crystal & case & functional & remark & E$_{elec}$(products) − E$_{elec}$(reactants) [eV] & Δ$_r$G at 200 °C, p$_i$ = 1 bar for every gas [eV] & Δ$_r$G at 300 °C, p$_i$ = 1 bar for every gas [eV] & Δ$_r$G at 400 °C, p$_i$ = 1 bar for every gas [eV] \\
\hline
the reaction Ru(CH2CHCH2)2(cod)(g) + 14 O2(g) → Ru(s) + 14 CO2(g) + 11 H2(g) & cod: 1,5-cyclooctadiene & optB88-vdW//rev-vdW-DF2 & this method missed its lab check, putting depositions too far uphill & -55.07 & -62.53 & -63.74 & -64.99 \\
reaction Mo(CH2CHCH2)Cp(CO)2(g) + 4 N2H4(g) → Mo(s) + 8 HCN(g) + 2 CO(g) + 9 H2(g) & - & RPBE//rev-vdW-DF2 & this method missed its lab check, putting depositions too far uphill & 9.27 & -2.75 & -4.72 & -6.71 \\